DFT results

Within DFT (r2SCAN), Al3As4B3Sb2 (P3m1, no. 156) (+0.75% equibiaxial strain in (0001)) is found to have a calculated E_gap of 0.00 eV.

Within PBEsol+SOC, Al2MgSe4 (I-4, no. 82) is found to have a calculated E_gap of 2.50 eV.

Within PBEsol+DMFT, Al8CoFeTi2 (I4/mmm, no. 139) is found to have a calculated E_gap of 0.00 eV.

Within PBEsol+DMFT, P3Rh4Y (P4/mmm, no. 123) is found to have a calculated E_gap of 0.00 eV.